DFT results

rock-salt germanium monosulfide; DFT (r2SCAN); a 5.390 Å; mass density 4.442 g/cm3; mean nearest-neighbour (NN) spacing 2.695 Å; shortest interatomic distance involving Ge 2.695 Å; vs experiment: GeS (amorphous): density 3.31 g/cm³ (freshly precipitated powder)
ordered Ge₀.₁₂₅Si₀.₈₇₅ [P3m1, trigonal]; DFT-PBEsol; E_f 0.02 eV per atom